Within r2SCAN+rVV10, CsBS2 [R-3c] is found to have an effective mass of electrons of 2.50 m_0.